Relaxed structures from a DFT study of these cases:
- an O vacancy with added 2 H near the interface of HfO2/SiO2 on Si(001) (model 2)
- an O vacancy near the interface of HfO2/SiO2 on Si(001) (model 2)

They can include metastable forms and reference structures, such as a clean host or a free molecule. Learned potentials proposed many of the starting structures, and made any amorphous part.

A periodic cell (H6Hf33O129Si122, charge +1, net moment 1 μB), relaxed in r2SCAN:
290
Lattice="10.8885 0 0 0 10.8885 0 -0.2638 -0.329 39.0348" pbc="T T T"
O 7.97 7.967 0.17
O 2.76 8.05 0.234
O 2.682 2.556 0.328
Si 9.038 9.161 0.519
Si 7.367 1.613 0.606
Si 1.668 6.875 0.558
Si 6.854 6.864 0.641
Si 1.587 1.407 0.703
Si 8.989 3.423 0.685
Si 3.865 9.173 0.702
Si 3.759 3.698 0.762
Si 10.794 8.007 1.695
Si 5.479 2.51 1.819
Si 10.786 2.517 1.926
Si 8.044 5.221 1.873
Si 2.634 5.296 2.035
Si 5.387 8.017 2.047
Si 2.69 10.71 2.002
Si 8.111 10.743 2.007
Si 9.482 6.621 3.162
Si 1.237 9.319 3.223
Si 4.111 1.188 3.276
Si 1.225 3.925 3.309
Si 6.712 3.9 3.287
Si 9.536 1.129 3.355
Si 4.041 6.611 3.366
Si 6.72 9.417 3.363
Si 8.113 2.533 4.624
Si 2.682 2.558 4.598
Si 10.781 5.298 4.643
Si 2.622 7.989 4.623
Si 8.134 7.985 4.591
Si 5.383 5.233 4.693
Si -0.026 10.658 4.689
Si 5.369 10.737 4.725
Si 1.347 1.173 5.983
Si 6.761 1.204 6.032
Si 4.007 3.893 6.035
Si 9.449 3.904 5.997
Si 1.286 6.63 6.002
Si 6.771 6.624 5.981
Si 3.985 9.34 6.009
Si 9.47 9.319 6.022
Si -0.04 2.536 7.324
Si 5.375 7.968 7.336
Si 5.397 2.551 7.391
Si 2.646 5.275 7.371
Si 8.103 5.263 7.359
Si 10.833 7.971 7.383
Si 2.665 10.709 7.378
Si 8.108 10.705 7.367
Si 4.034 1.173 8.722
Si 9.483 1.19 8.707
Si 1.293 3.898 8.716
Si 6.761 3.922 8.749
Si 4.021 6.627 8.739
Si 9.468 6.6 8.723
Si 1.305 9.343 8.735
Si 6.736 9.323 8.7
Si 2.672 2.543 10.058
Si 8.167 2.582 10.095
Si 10.812 5.241 10.087
Si 5.381 5.261 10.104
Si 2.666 7.997 10.117
Si 8.095 7.955 10.059
Si 5.392 10.687 10.056
Si 10.806 10.689 10.066
Si 1.271 1.191 11.374
Si 6.786 1.164 11.354
Si 4.04 3.868 11.449
Si 1.268 6.605 11.433
Si 9.46 9.289 11.421
Si 9.502 3.934 11.547
Si 6.769 6.607 11.463
Si 4.041 9.382 11.472
Si 8.149 10.74 12.727
Si 2.609 10.767 12.748
Si 0.033 2.533 12.84
Si 5.481 2.49 12.751
Si 2.651 5.254 12.757
Si 10.778 7.932 12.828
Si 5.408 7.985 12.81
Si 8.095 5.29 12.919
Si 9.499 1.162 14.133
Si 3.964 1.277 14.089
Si 4.035 6.595 14.095
Si 6.919 9.282 14.088
Si 1.28 9.354 14.069
Si 6.761 3.819 14.228
Si 1.428 3.87 14.232
Si 9.421 6.662 14.352
H 6.067 10.13 15.203
Si 5.006 4.887 15.336
Si 2.759 8.09 15.345
Si 7.796 2.068 15.438
Si 10.588 4.904 15.382
Si 10.69 10.528 15.443
Si 3.403 3.145 15.471
H 9.537 3.864 15.578
Si 8.382 8.409 15.716
Si 4.579 10.623 15.709
O 3.825 9.218 15.947
O 9.596 9.446 16.045
O 1.964 7.317 16.528
H 0.472 0.293 16.6
H 5.328 5.254 16.743
O 0.295 5.227 16.855
O 8.135 2.024 17.042
O 4.809 0.412 17.138
O 3.73 2.77 17.06
O 7.53 8.369 17.122
Si 1.113 6.406 17.558
Si 4.559 1.768 18.028
O 0.003 7.352 18.236
O 7.505 -0.148 18.451
Si 7.586 1.492 18.492
O 2.137 5.635 18.546
O 6.051 2.099 18.591
Si 7.541 9.123 18.588
O 3.79 7.545 19.078
O 3.538 1.598 19.284
O 6.276 8.548 19.446
O 8.877 8.653 19.366
O 4.175 10.062 19.469
O 8.595 2.023 19.626
Si 10.305 7.918 19.631
Si 3.044 6.251 19.727
Si 4.715 8.604 19.895
Si 3.596 0.387 20.337
O 4.199 5.276 20.25
O 0.536 8.804 20.314
O 10.413 3.842 20.587
O 9.905 6.623 20.587
O 6.794 5.822 20.819
Si 9.614 2.434 20.867
O 1.979 6.596 20.924
O 2.18 -0.098 20.993
O 10.702 1.191 21.045
Si 5.406 5.169 21.326
O 4.244 8.399 21.446
O 4.528 0.737 21.587
O 5.518 3.609 21.694
O 6.94 10.487 21.716
Hf 8.252 6.715 21.792
Hf 1.905 8.538 21.766
Hf 0.235 5.264 21.86
Si 0.977 0.575 21.976
O 8.736 2.488 22.233
O 9.094 8.662 22.214
Si 5.684 0.251 22.562
O 6.819 7.999 22.685
Si 7.709 9.399 22.664
O 0.63 10.042 22.725
O 5.071 5.813 22.829
O 9.225 5.461 22.891
O 1.655 1.596 22.977
O 0.546 7.397 22.998
O 0.009 3.702 23.058
O 2.026 5.063 23.142
O 6.112 1.522 23.481
Hf 5.408 3.53 23.642
O 2.908 8.233 23.553
Hf 4.913 7.751 23.667
O 5.407 10.018 23.731
Hf 9.134 3.37 23.969
O 8.193 10.129 24.026
Hf 10.334 8.913 24.086
Hf 1.63 3.231 24.15
O 3.681 2.796 24.321
O 7.201 4.016 24.289
Hf 1.939 6.602 24.499
O 8.921 7.763 25.013
Hf 6.716 0.391 25.248
O -0.115 2.448 25.237
O 3.802 6.562 25.193
O 8.274 1.887 25.297
O 0.625 5.248 25.35
O 6.137 7.517 25.322
O 0.092 10.293 25.448
O 0.638 7.859 25.644
O 5.206 4.349 25.866
O 9.088 4.506 25.949
Hf 9.955 6.366 26.145
O 5.834 1.935 26.159
O 2.064 3.392 26.163
Hf 9.817 0.86 26.308
Hf 3.91 2.679 26.438
Hf 7.164 3.601 26.411
Hf 7.457 8.553 26.525
O 5.736 10.022 26.467
O 8.234 10.472 26.534
Hf 5.148 6.259 26.771
Hf 0.237 3.736 27.052
O 3.294 0.883 27.19
Hf 1.234 9.479 27.192
O 3.101 8.713 27.296
O 6.834 5.232 27.543
O 8.931 7.538 27.522
O 9.733 2.355 27.702
O 0.056 0.077 27.907
O -0.146 5.587 27.879
O 6.198 7.754 27.892
O 3.801 6.094 28.246
Hf 4.52 10.054 28.157
O 7.245 2.79 28.308
O 3.86 3.369 28.343
O 1.122 2.708 28.534
O 0.744 8.076 28.515
O 6.463 10.055 29.112
Hf 2.827 1.709 29.153
Hf 2.718 7.601 29.247
O 2.356 10.23 29.177
Hf 9.92 7.131 29.321
O 4.64 0.822 29.366
Hf 10.475 1.389 29.461
Hf 7.167 4.481 29.535
O 8.604 0.714 29.606
Hf 6.61 1.255 29.56
O 8.882 5.428 29.745
O 4.402 8.562 29.687
Hf 4.1 4.648 30.007
O 5.892 5.974 30.004
Hf 6.35 8.064 29.959
O 8.497 8.367 30.122
O 5.668 3.15 30.269
O 1.419 1.235 30.52
O 2.687 5.946 30.511
O 2.904 3.155 30.827
O 10.483 10.412 30.787
O -0.167 6.443 31.02
O 10.458 2.844 31.05
O 1.855 8.203 31.051
Hf 1.614 10.173 31.182
Hf 8.504 10.275 31.228
O 7.845 3.808 31.383
O 7.033 1.091 31.495
Hf 9.693 4.717 31.58
O 6.733 9.217 31.688
Hf 1.359 2.698 32.03
O 3.369 10.409 32.041
O 4.925 4.677 32.147
Hf 1.561 6.517 32.245
Hf 6.156 2.835 32.324
O 0.808 4.574 32.485
O 5.432 7.366 32.528
O 1.101 0.7 32.91
O 4.745 1.562 32.938
Si 4.759 5.975 33.132
Si 6.173 8.7 33.128
O 8.857 10.316 33.201
Si 4.185 0.103 33.297
O 9.011 5.394 33.289
O 3.203 6.264 33.348
O 0.593 7.609 33.581
O 5.245 9.849 33.778
O 7.403 8.403 34.149
O 6.619 3.328 34.17
Si 1.651 0.891 34.419
O 1.581 2.592 34.37
O 5.631 5.763 34.468
O 3.134 0.314 34.559
Si 8.551 9.513 34.571
Si 9.256 5.151 34.854
O 10.194 3.81 35.002
Si 0.051 7.645 35.085
Si 6.426 4.548 35.185
O 9.913 8.895 35.218
Si 0.808 3.556 35.513
O 10.068 6.357 35.529
O 0.731 0.381 35.632
O 1.652 4.89 35.733
O 7.892 5 35.699
O 7.902 10.387 35.795
O 1.352 7.546 36.093
O 5.504 4.245 36.479
Si 1.949 6.162 36.711
O 0.743 2.656 36.857
O 3.566 6.177 36.904
Si 0.225 1.121 36.988
O 9.514 1.084 37.099
Si 8.349 -0.034 37.267
Si 4.698 5.176 37.513
O 7.115 0.652 38.097
O 1.171 5.863 38.125
O 8.997 9.632 38.144
O 0.854 0.436 38.308
H 9.105 3.49 38.339
O 3.942 4.109 38.443
O 5.768 6.048 38.362
H 4.233 9.437 38.53

A periodic cell (H6Hf33O129Si122, charge +1, net moment 1 μB), relaxed in r2SCAN:
290
Lattice="10.8885 0 0 0 10.8885 0 -0.2638 -0.329 39.0348" pbc="T T T"
O 7.965 8.001 0.2
O 2.76 8.087 0.252
O 2.682 2.592 0.357
Si 9.038 9.193 0.532
Si 7.377 1.647 0.606
Si 1.674 6.906 0.564
Si 1.589 1.435 0.712
Si 8.995 3.462 0.691
Si 6.847 6.893 0.65
Si 3.865 9.21 0.713
Si 3.76 3.734 0.781
Si 10.797 8.04 1.728
Si 5.486 2.538 1.847
Si 10.785 2.554 1.946
Si 8.045 5.254 1.895
Si 2.691 10.744 2.028
Si 8.111 10.781 2.031
Si 2.634 5.336 2.066
Si 5.382 8.052 2.069
Si 9.48 6.655 3.182
Si 1.236 9.359 3.248
Si 4.111 1.223 3.296
Si 6.713 3.938 3.31
Si 1.224 3.961 3.327
Si 9.533 1.172 3.377
Si 4.038 6.654 3.393
Si 6.72 9.451 3.378
Si 2.683 2.596 4.633
Si 8.136 8.02 4.626
Si 8.112 2.576 4.664
Si 5.385 5.274 4.726
Si 10.78 5.335 4.677
Si 2.62 8.036 4.666
Si -0.029 10.7 4.722
Si 5.371 10.775 4.758
Si 1.343 1.216 6.014
Si 9.449 3.949 6.033
Si 1.282 6.671 6.033
Si 6.769 6.666 6.014
Si 3.983 9.39 6.048
Si 6.756 1.245 6.063
Si 4.006 3.936 6.063
Si 9.467 9.361 6.05
Si -0.04 2.58 7.37
Si 5.392 2.595 7.434
Si 2.647 5.319 7.41
Si 8.101 5.308 7.407
Si 5.377 8.016 7.379
Si 10.829 8.016 7.426
Si 8.106 10.747 7.407
Si 2.659 10.762 7.43
Si 9.479 1.232 8.744
Si 6.731 9.377 8.744
Si 4.029 1.23 8.777
Si 1.295 3.946 8.755
Si 6.757 3.963 8.79
Si 4.024 6.671 8.773
Si 9.461 6.653 8.768
Si 1.297 9.39 8.778
Si 2.673 2.611 10.127
Si 8.156 2.611 10.141
Si 10.813 5.29 10.129
Si 8.088 8.012 10.113
Si 5.39 10.745 10.115
Si 10.79 10.731 10.123
Si 5.382 5.31 10.153
Si 2.678 8.052 10.154
Si 1.271 1.233 11.412
Si 6.782 1.212 11.429
Si 4.047 3.942 11.526
Si 1.28 6.662 11.456
Si 6.749 6.673 11.509
Si 4.048 9.423 11.524
Si 9.42 9.36 11.491
Si 9.492 3.973 11.569
Si 2.626 -0.061 12.793
Si 5.469 2.537 12.832
Si 2.663 5.364 12.835
Si 10.789 7.99 12.837
Si 8.069 10.747 12.848
Si 0.019 2.571 12.871
Si 8.092 5.346 12.932
Si 5.44 8.065 12.889
Si 1.263 9.424 14.081
Si 9.463 1.218 14.154
Si 3.987 1.268 14.17
Si 1.44 3.907 14.231
Si 4.025 6.746 14.195
Si 6.76 3.93 14.269
Si 9.463 6.688 14.329
Si 6.807 9.363 14.337
H 6.612 1.281 15.39
Si 3.403 3.172 15.433
Si 10.581 4.91 15.356
Si 4.97 4.968 15.374
Si 7.796 2.172 15.498
H 9.522 3.875 15.505
Si 2.702 8.241 15.473
Si 10.667 10.585 15.459
O 5.939 10.007 15.591
Si 8.437 8.379 15.7
Si 4.53 10.73 16.017
O 9.618 9.46 16.051
O 3.491 9.467 16.25
O 1.883 7.292 16.505
H 0.457 0.345 16.613
H 5.287 5.274 16.797
O 0.22 5.197 16.861
O 3.736 2.718 16.992
O 8.231 2.063 17.084
O 7.688 8.171 17.15
Si 1.064 6.37 17.543
Si 4.489 1.515 17.812
O -0.035 7.321 18.233
O 7.593 10.617 18.342
Si 7.596 1.371 18.425
O 6.002 1.804 18.398
O 2.099 5.582 18.509
Si 7.579 9.008 18.551
O 3.782 7.467 19.01
O 3.492 1.471 19.132
O 6.268 8.473 19.371
O 4.189 9.991 19.353
O 8.842 8.561 19.465
Si 10.299 7.862 19.641
O 8.515 1.893 19.651
Si 3.034 6.182 19.677
Si 4.709 8.532 19.811
Si 3.6 0.314 20.232
O 4.195 5.215 20.205
O 0.532 8.753 20.309
O 10.368 3.746 20.566
O 9.93 6.548 20.584
Si 9.578 2.327 20.845
O 6.793 5.766 20.785
O 2.202 -0.17 20.942
O 1.984 6.532 20.887
O 10.694 1.105 21.016
Si 5.4 5.114 21.281
O 4.221 8.357 21.364
O 4.559 0.678 21.464
O 5.521 3.555 21.654
Hf 1.935 8.473 21.717
O 6.955 10.431 21.699
Hf 0.222 5.176 21.815
Hf 8.253 6.66 21.751
Si 0.995 0.505 21.926
O 8.731 2.383 22.233
O 9.097 8.615 22.24
Si 5.663 0.187 22.501
O 6.808 7.934 22.634
Si 7.691 9.334 22.657
O 0.664 9.981 22.702
O 9.208 5.389 22.85
O 5.058 5.757 22.787
O 1.671 1.54 22.919
O -0.003 3.632 23.033
O 0.556 7.326 22.97
O 2.02 4.983 23.108
O 6.067 1.457 23.442
O 2.909 8.158 23.508
Hf 5.403 3.485 23.597
Hf 4.911 7.705 23.628
O 5.347 9.949 23.655
Hf 9.122 3.306 23.94
Hf 10.371 8.834 24.041
Hf 1.62 3.156 24.114
O 8.098 10.034 24.059
O 3.68 2.765 24.302
O 7.189 3.96 24.261
Hf 1.942 6.526 24.456
O 8.935 7.699 24.97
Hf 6.688 0.362 25.218
O -0.125 2.384 25.209
O 3.797 6.519 25.175
O 8.263 1.836 25.276
O 0.618 5.187 25.319
O 6.132 7.486 25.277
O 0.069 10.224 25.427
O 0.651 7.793 25.612
O 5.206 4.34 25.845
O 9.079 4.453 25.923
O 5.822 1.923 26.125
O 2.05 3.333 26.134
Hf 9.957 6.31 26.114
Hf 9.808 0.805 26.289
Hf 3.918 2.702 26.407
Hf 7.157 3.573 26.387
Hf 7.492 8.526 26.44
O 5.712 10.006 26.431
O 8.218 10.448 26.535
Hf 5.15 6.256 26.749
Hf 0.224 3.684 27.018
O 3.334 0.921 27.239
O 3.108 8.735 27.236
Hf 1.212 9.401 27.16
O 6.827 5.204 27.527
O 8.949 7.513 27.479
O 9.734 2.299 27.683
O 6.25 7.741 27.833
O 0.071 0.03 27.886
O -0.168 5.526 27.851
Hf 4.503 10.078 28.125
O 7.234 2.764 28.291
O 3.875 3.442 28.317
O 3.823 6.149 28.254
O 1.12 2.695 28.519
O 0.745 7.989 28.477
O 6.474 10.079 29.066
Hf 2.886 1.823 29.157
O 2.329 10.037 29.188
Hf 9.928 7.085 29.286
Hf 2.725 7.672 29.266
O 4.615 0.8 29.419
Hf 10.51 1.353 29.438
Hf 7.169 4.461 29.509
O 8.615 0.731 29.634
Hf 6.605 1.24 29.562
O 8.886 5.393 29.73
O 4.455 8.576 29.653
Hf 6.403 8.085 29.872
Hf 4.129 4.731 29.997
O 5.934 5.997 29.992
O 8.545 8.384 30.071
O 5.654 3.165 30.256
O 1.493 1.22 30.487
O 2.717 5.997 30.529
O 2.903 3.228 30.803
O 10.504 10.434 30.791
O 10.491 2.819 31.03
O -0.164 6.403 31
O 1.821 8.191 31.082
Hf 1.634 10.16 31.174
Hf 8.527 10.272 31.223
O 7.847 3.776 31.366
O 7 1.076 31.503
Hf 9.697 4.681 31.564
O 6.775 9.157 31.665
Hf 1.384 2.696 32.01
O 4.944 4.718 32.138
O 3.38 10.363 32.056
Hf 1.549 6.497 32.249
Hf 6.14 2.845 32.305
O 0.801 4.551 32.492
O 5.36 7.406 32.611
O 1.128 0.718 32.907
O 4.673 1.607 32.881
Si 6.178 8.718 33.119
Si 4.735 5.985 33.16
O 8.864 10.32 33.203
Si 4.193 0.126 33.275
O 9.014 5.36 33.28
O 3.169 6.211 33.381
O 0.57 7.588 33.583
O 5.319 9.936 33.746
O 6.579 3.303 34.173
O 7.399 8.413 34.156
Si 1.677 0.903 34.417
O 1.606 2.601 34.383
O 5.612 5.745 34.491
O 3.159 0.319 34.558
Si 8.55 9.518 34.57
Si 9.254 5.132 34.846
O 10.204 3.802 35.013
Si 0.033 7.636 35.083
Si 6.414 4.526 35.187
O 9.906 8.895 35.228
Si 0.822 3.558 35.514
O 10.047 6.349 35.529
O 0.757 0.389 35.636
O 7.889 4.966 35.688
O 1.655 4.896 35.751
O 7.911 10.401 35.8
O 1.335 7.548 36.097
O 5.512 4.245 36.508
Si 1.948 6.174 36.712
O 0.761 2.665 36.867
O 3.566 6.196 36.914
Si 0.246 1.131 36.986
O 9.533 1.095 37.105
Si 8.36 -0.013 37.265
Si 4.703 5.197 37.517
O 7.131 0.68 38.104
O 1.181 5.887 38.141
O 8.998 9.655 38.16
O 0.867 0.457 38.32
H 9.115 3.533 38.347
O 5.77 6.078 38.369
O 3.946 4.147 38.47
H 4.231 9.474 38.542

A periodic cell (H6Hf33O129Si122), relaxed in r2SCAN:
290
Lattice="10.8885 0 0 0 10.8885 0 -0.2638 -0.329 39.0348" pbc="T T T"
O 7.893 7.997 0.159
O 2.68 8.068 0.215
O 2.596 2.577 0.318
Si 8.968 9.182 0.526
Si 7.294 1.631 0.595
Si 1.596 6.887 0.552
Si 1.512 1.421 0.71
Si 8.909 3.442 0.679
Si 6.791 6.886 0.65
Si 3.783 9.191 0.695
Si 3.684 3.709 0.755
Si 10.715 8.017 1.69
Si 5.396 2.518 1.807
Si 10.702 2.532 1.92
Si 7.968 5.239 1.873
Si 2.556 5.309 2.027
Si 5.304 8.034 2.039
Si 2.609 10.723 2.003
Si 8.024 10.762 2.003
Si 9.397 6.639 3.163
Si 1.148 9.336 3.216
Si 4.024 1.206 3.272
Si 1.136 3.943 3.302
Si 6.617 3.92 3.269
Si 9.443 1.155 3.352
Si 3.953 6.633 3.359
Si 6.627 9.438 3.36
Si 2.587 2.571 4.592
Si 8.009 2.56 4.611
Si 10.687 5.312 4.642
Si 2.527 8.008 4.615
Si 8.04 8.002 4.587
Si 5.29 5.248 4.68
Si 10.766 10.673 4.679
Si 5.271 10.754 4.725
Si 1.244 1.188 5.975
Si 6.661 1.231 6.019
Si 3.91 3.912 6.021
Si 9.329 3.932 5.99
Si 6.667 6.641 5.973
Si 1.186 6.653 5.992
Si 9.371 9.339 6.014
Si 3.875 9.362 6.007
Si 10.715 2.541 7.295
Si 2.543 5.292 7.348
Si 5.266 7.985 7.32
Si 8.004 10.729 7.349
Si 5.293 2.57 7.38
Si 7.993 5.296 7.371
Si 10.731 7.993 7.378
Si 2.546 10.721 7.386
Si 3.926 1.192 8.71
Si 9.376 1.191 8.709
Si 1.149 3.92 8.651
Si 6.647 3.939 8.749
Si 3.904 6.65 8.721
Si 9.355 6.653 8.733
Si 6.627 9.351 8.67
Si 1.18 9.359 8.758
Si 2.494 2.554 9.98
Si 5.282 10.69 10.038
Si 8.056 2.583 10.084
Si 5.258 5.293 10.086
Si 10.704 5.261 10.054
Si 2.551 8.005 10.122
Si 7.996 8.047 10.067
Si 10.663 10.684 10.112
Si 6.674 1.163 11.34
Si 3.801 3.918 11.337
Si 1.162 1.198 11.361
Si 1.121 6.627 11.434
Si 6.651 6.686 11.406
Si 9.416 3.938 11.504
Si 3.938 9.385 11.466
Si 9.288 9.367 11.557
Si 5.184 2.473 12.521
Si 2.497 10.763 12.736
Si -0.057 2.543 12.829
Si 2.492 5.27 12.765
Si 8.002 5.35 12.786
Si 5.354 8.044 12.812
Si 7.941 -0.064 12.912
Si 10.622 7.895 12.877
Si 6.473 3.908 13.781
Si 3.937 6.627 14.018
Si 3.921 1.209 14.06
Si 1.169 9.333 14.055
Si 9.412 1.296 14.234
Si 1.335 3.841 14.275
Si 6.611 9.424 14.312
H 7.244 2.818 14.422
Si 9.281 6.534 14.412
Si 4.921 4.892 15.2
Si 2.712 8.116 15.315
Si 3.411 3.082 15.409
Si 10.595 10.531 15.421
Si 10.427 4.679 15.523
Si 4.819 10.457 15.521
Si 8.248 8.391 15.69
O 3.753 9.255 15.899
Si 8.844 2.824 16
O 9.479 9.434 15.956
H 7.626 3.619 16.288
O 1.978 7.257 16.495
H 0.403 0.196 16.615
H 5.428 5.213 16.565
O 3.936 2.679 16.948
O 0.232 5.202 16.913
O 5.079 0.307 16.961
O 7.575 8.27 17.199
O 8.838 1.804 17.305
Si 1.132 6.366 17.532
Si 4.823 1.655 17.84
O 0.084 7.364 18.247
O 6.339 2.045 18.339
Si 7.845 1.391 18.526
O 2.161 5.592 18.532
O 7.662 10.651 18.533
Si 7.615 9.04 18.633
O 3.868 7.459 19.073
O 3.848 1.535 19.16
O 4.21 9.972 19.418
O 6.342 8.499 19.514
O 8.912 8.523 19.472
Si 3.091 6.18 19.707
Si 10.399 7.883 19.651
O 8.596 1.939 19.84
Si 4.768 8.539 19.881
Si 3.733 0.366 20.247
O 4.24 5.207 20.264
O 0.613 8.785 20.348
O 10.034 6.574 20.606
O 10.476 3.783 20.662
O 6.849 5.793 20.819
O 2.294 -0.039 20.933
O 2.045 6.546 20.923
Si 9.688 2.371 20.972
O -0.1 1.144 21.108
Si 5.464 5.131 21.322
O 4.285 8.359 21.438
O 4.655 0.681 21.523
O 5.599 3.577 21.709
Hf 8.328 6.71 21.739
Hf 2.017 8.495 21.757
O 7.057 10.475 21.752
Hf 0.311 5.245 21.875
Si 1.118 0.556 21.978
O 9.193 8.653 22.274
O 8.847 2.417 22.361
Si 5.768 0.223 22.554
O 6.903 7.973 22.679
Si 7.791 9.374 22.703
O 0.805 10.016 22.74
O 5.134 5.781 22.831
O 9.263 5.463 22.876
O 1.752 1.594 22.996
O 0.641 7.367 23.018
O 0.075 3.731 23.129
O 2.117 5.039 23.177
O 6.152 1.498 23.498
O 2.995 8.197 23.564
Hf 5.476 3.523 23.652
Hf 4.996 7.728 23.666
O 5.463 9.985 23.715
Hf 9.205 3.387 24.028
Hf 10.448 8.892 24.086
O 8.223 10.092 24.09
Hf 1.701 3.213 24.178
O 7.256 4.01 24.328
O 3.756 2.798 24.356
Hf 2.024 6.58 24.517
O 9.024 7.765 25.037
O 3.886 6.549 25.214
Hf 6.767 0.388 25.264
O 8.325 1.89 25.34
O -0.056 2.442 25.274
O 6.218 7.501 25.326
O 0.7 5.249 25.394
O 0.151 10.291 25.463
O 0.729 7.86 25.662
O 5.267 4.343 25.912
O 9.152 4.517 25.993
O 5.892 1.925 26.199
O 2.122 3.375 26.193
Hf 10.036 6.372 26.174
Hf 9.868 0.853 26.33
Hf 7.219 3.596 26.443
Hf 3.974 2.681 26.465
Hf 7.535 8.554 26.513
O 5.785 10.014 26.469
O 8.284 10.477 26.575
Hf 5.217 6.261 26.792
Hf 0.293 3.734 27.077
O 3.35 0.879 27.214
Hf 1.288 9.481 27.206
O 3.155 8.717 27.314
O 8.99 7.539 27.54
O 6.897 5.234 27.574
O 9.781 2.353 27.726
O 0.101 0.072 27.929
O -0.085 5.586 27.919
O 6.27 7.763 27.894
Hf 4.573 10.062 28.162
O 7.292 2.793 28.344
O 3.859 6.101 28.266
O 3.902 3.37 28.371
O 0.794 8.078 28.531
O 1.169 2.706 28.56
O 6.509 10.067 29.125
Hf 2.871 1.707 29.177
O 2.396 10.23 29.196
Hf 9.97 7.13 29.338
Hf 2.77 7.607 29.263
O 4.682 0.821 29.392
Hf 10.515 1.389 29.48
O 8.643 0.723 29.64
Hf 6.649 1.26 29.586
Hf 7.207 4.485 29.56
O 4.454 8.568 29.693
O 8.922 5.431 29.77
Hf 4.138 4.654 30.029
O 5.935 5.984 30.026
Hf 6.402 8.069 29.954
O 8.543 8.369 30.137
O 5.703 3.157 30.293
O 1.457 1.235 30.539
O 2.72 5.949 30.526
O 2.94 3.159 30.849
O 10.519 10.405 30.806
O -0.133 6.449 31.044
O 10.494 2.845 31.067
O 1.903 8.204 31.069
Hf 1.648 10.172 31.197
Hf 8.539 10.271 31.244
O 7.882 3.802 31.406
O 7.056 1.091 31.523
Hf 9.726 4.72 31.602
O 6.763 9.209 31.695
Hf 1.392 2.701 32.048
O 3.399 10.417 32.06
O 4.955 4.687 32.165
Hf 6.185 2.838 32.346
Hf 1.59 6.524 32.264
O 0.836 4.578 32.502
O 5.432 7.378 32.554
O 1.126 0.7 32.922
O 4.761 1.577 32.959
Si 6.19 8.706 33.136
Si 4.778 5.981 33.155
O 8.874 10.321 33.216
Si 4.207 0.116 33.317
O 9.014 5.412 33.294
O 3.22 6.254 33.374
O 0.603 7.619 33.586
O 5.277 9.866 33.788
O 6.633 3.332 34.194
O 7.42 8.399 34.153
Si 1.664 0.893 34.435
O 1.589 2.594 34.381
O 5.651 5.77 34.488
O 3.151 0.321 34.577
Si 8.556 9.518 34.584
Si 9.256 5.16 34.859
O 10.191 3.814 34.985
Si 0.054 7.654 35.089
Si 6.432 4.549 35.211
O 9.918 8.904 35.23
Si 0.8 3.56 35.514
O 10.069 6.366 35.529
O 0.732 0.384 35.637
O 1.638 4.896 35.73
O 7.9 5.003 35.716
O 7.881 10.387 35.792
O 1.352 7.556 36.094
O 5.493 4.243 36.49
Si 1.928 6.165 36.719
O 0.717 2.659 36.854
O 3.545 6.178 36.901
Si 0.195 1.125 36.985
O 9.482 1.094 37.067
Si 8.312 -0.016 37.267
Si 4.665 5.169 37.52
O 7.072 0.68 38.074
O 1.127 5.864 38.114
O 8.95 9.656 38.153
O 0.798 0.438 38.309
H 9.021 3.502 38.328
O 3.886 4.1 38.425
O 5.725 6.045 38.366
H 4.146 9.459 38.523
